{"compound": "one Cs atom on an unsupported 1H-MoS₂ monolayer in which a single Mo is replaced with Nb", "system": "where the adatom comes to rest", "method": "r²SCAN+rVV10", "net Bader charge of Cs [e]": 0.91, "Hirshfeld spin population of Cs, N↑ − N↓ [μ_B]": 0.00, "spin moment of the whole cell (N↑ − N↓) [μ_B]": 0.0, "nearest-neighbour Cs–S distance [Å]": 3.38}
{"compound": "one Cs atom on free-standing monolayer 1H-MoTe2 with one Te vacancy in the upper face", "system": "where it lands from above", "method": "r²SCAN+rVV10", "net Bader charge of Cs [e]": 0.83, "Hirshfeld spin population of Cs, N↑ − N↓ [μ_B]": 0.01, "spin moment of the whole cell (N↑ − N↓) [μ_B]": 1, "nearest-neighbour Cs–Te distance [Å]": 3.90, "nearest-neighbour Cs–Mo distance [Å]": 4.20}